r2SCAN meta-GGA run on orthorhombic ZnNiGd (space group Pnma) (remark: the magnetic order is undecided) finished: largest atomic moment = 7.09 μB, magnetisation = 0.00 T, size of the spin polarisation at Fermi level = 0.00 %, lead of parallel spins over the best other order = -2 meV per magnetic atom
r2SCAN+rVV10 run on orthorhombic Mg2Ca3Ba2 (space group Cmmm) (remark: the magnetic order is undecided) finished: largest atomic moment = 0.02 μB, magnetisation = 0.01 T
r2SCAN+U run on KFePO4 (space group P21/c) finished: largest atomic moment = 3.38 μB, magnetisation = 0.00 T, lead of parallel spins over the best other order = -7 meV per magnetic atom
r2SCAN meta-GGA run on Ba3Mo2O7 (space group I4/mmm) finished: largest atomic moment = 0.85 μB, magnetisation = 0.00 T
r2SCAN meta-GGA run on monoclinic Nb8YGd7O32 (space group C2) (remark: the magnetic order is undecided) finished: largest atomic moment = 6.88 μB, magnetisation = 0.13 T, lead of parallel spins over the best other order = -1 meV per magnetic atom
r2SCAN meta-GGA run on tetragonal Sn8Fe7CdCu16Se32 (space group I-42m) finished: largest atomic moment = 3.30 μB, magnetisation = 0.00 T, lead of parallel spins over the best other order = -20 meV per magnetic atom
r2SCAN meta-GGA run on Sc2NpO6 (space group P321) (remark: the magnetic order is undecided) finished: largest atomic moment = 1.01 μB, magnetisation = 0.10 T, lead of parallel spins over the best other order = 0.0 meV per magnetic atom
r2SCAN meta-GGA run on cubic Pd7Pu (space group Fm-3m) finished: largest atomic moment = 4.29 μB, magnetisation = 0.00 T, size of the spin polarisation at Fermi level = 0.00 %, lead of parallel spins over the best other order = -244 meV per magnetic atom
r2SCAN meta-GGA run on Zr3VFe8 (space group R3m) finished: largest atomic moment = 2.51 μB, magnetisation = 0.89 T, size of the spin polarisation at Fermi level = 25 %, lead of parallel spins over the best other order = -50 meV per magnetic atom
r2SCAN meta-GGA run on LuFe6Sn6 (space group P6/mmm) finished: largest atomic moment = 2.71 μB, magnetisation = 0.00 T, size of the spin polarisation at Fermi level = 0.00 %, lead of parallel spins over the best other order = -9 meV per magnetic atom
r2SCAN meta-GGA run on half-Heusler CoMnSb finished: largest atomic moment = 3.68 μB, magnetisation = 0.73 T, size of the spin polarisation at Fermi level = 68 %, lead of parallel spins over the best other order = 9 meV per magnetic atom; vs observed: saturation moment per atom 1.33 μB (C1b)
r2SCAN meta-GGA run on monoclinic Cr5Te4Se4 (space group C2/m) finished: largest atomic moment = 3.09 μB, magnetisation = 0.55 T, size of the spin polarisation at Fermi level = 66 %, lead of parallel spins over the best other order = 25 meV per magnetic atom
r2SCAN meta-GGA run on monoclinic Zr12CoCa7O32 (space group Cm) (remark: the magnetic order is undecided) finished: largest atomic moment = 2.61 μB, magnetisation = 0.05 T, lead of parallel spins over the best other order = 0.0 meV per magnetic atom
r2SCAN meta-GGA run on rhombohedral GaCo5Mn4 (space group R-3m) (remark: the magnetic order is undecided) finished: largest atomic moment = 3.16 μB, magnetisation = 0.00 T, size of the spin polarisation at Fermi level = 0.00 %, lead of parallel spins over the best other order = -2 meV per magnetic atom
r2SCAN meta-GGA run on triclinic FeAg24Sb7O32 (space group P1) (remark: the magnetic order is undecided) finished: largest atomic moment = 2.34 μB, magnetisation = 0.04 T, lead of parallel spins over the best other order = 0.0 meV per magnetic atom
HSE06 hybrid DFT run on triclinic Ti15Cu8GeO40 (space group P1) (remark: the magnetic order is undecided) finished: largest atomic moment = 0.76 μB, magnetisation = 0.00 T, lead of parallel spins over the best other order = -7 meV per magnetic atom
r2SCAN meta-GGA run on tetragonal BiSn2Sr5 (space group I4/mcm) (remark: the magnetic order is undecided) finished: largest atomic moment = 0.05 μB, magnetisation = 0.04 T, size of the spin polarisation at Fermi level = 44 %
r2SCAN meta-GGA run on rhombohedral MnNi7S16 (space group R-3) (remark: the magnetic order is undecided) finished: largest atomic moment = 4.12 μB, magnetisation = 0.03 T
r2SCAN meta-GGA run on monoclinic Ti4Ni15O24 (space group Cm) finished: largest atomic moment = 1.60 μB, magnetisation = 0.00 T, lead of parallel spins over the best other order = -139 meV per magnetic atom
r2SCAN+rVV10 run on hexagonal MoTa2S6 (space group P6_3/m) finished: largest atomic moment = 0.35 μB, magnetisation = 0.00 T, size of the spin polarisation at Fermi level = 0.00 %, lead of parallel spins over the best other order = -6 meV per magnetic atom
r2SCAN meta-GGA run on LiNd2Si2 (space group P4/mbm) (remark: 4f moments left out) finished: largest atomic moment = 0.10 μB, magnetisation = 0.08 T, size of the spin polarisation at Fermi level = 32 %
r2SCAN meta-GGA run on tetragonal Co2GdGe2 (space group I4/mmm) finished: largest atomic moment = 7.13 μB, magnetisation = 0.00 T, size of the spin polarisation at Fermi level = 0.00 %, lead of parallel spins over the best other order = -26 meV per magnetic atom
r2SCAN meta-GGA run on Ba8Sr7Rh(O2)16 (space group P1) (remark: the magnetic order is undecided) finished: largest atomic moment = 0.61 μB, magnetisation = 0.02 T, lead of parallel spins over the best other order = 0.0 meV per magnetic atom
r2SCAN+rVV10 run on tetragonal LaCa2N (space group P4/nmm) (remark: the magnetic order is undecided) finished: largest atomic moment = 0.08 μB, magnetisation = 0.05 T, size of the spin polarisation at Fermi level = 11 %